First-principles data

According to DFT-r2SCAN, 0.781 at.% Al-substituted Ge (Fd-3m, impurity density 3.4×10²⁰ cm⁻³) (neutral dopants in a periodic supercell, undoped r2SCAN lattice parameters, without SOC, CBM taken at L) (remark: the same calculation in HSE06 missed its lab check) has a rise of the absorption edge (undoped host with as many holes in rigid bands) of 0.421 eV, an optical effective mass (undoped host with as many holes in rigid bands) of 0.267 m_e and a unscreened plasma energy (undoped host with as many holes in rigid bands) of 1.33 eV. At the TASK on r2SCAN geometries level, In2O3 in the Ia-3 structure with 3.12% substitution of In by Hf (9.5×10²⁰ cm⁻³) (ordered neutral dopants, site CN = 6 (O neighbors), undoped-host lattice (r2SCAN), site sym. 2, w/o SOC) (remark: the same calculation in HSE06 missed its lab check; another form is close in energy, and other methods may prefer it) shows a rise of the absorption edge (undoped host with as many electrons in rigid bands) of 1.128 eV, an optical effective mass (undoped host with as many electrons in rigid bands) of 0.397 m_e and a unscreened plasma energy (undoped host with as many electrons in rigid bands) of 1.82 eV.